YAlN2 (space group P3m1), -1.5% (10-10) biaxial strain by SCAN → volume 14.0 Å³ per atom
rock-salt TiC, +1% [111] uniaxial strain by HSE06 → average DOS within approximately ±0.2 eV of the Fermi level 0.098 states/eV per atom, energy relative to the unstrained structure 1.451 meV/atom, longitudinal stress in uniaxial tension (+) or compression (−) 4.875 GPa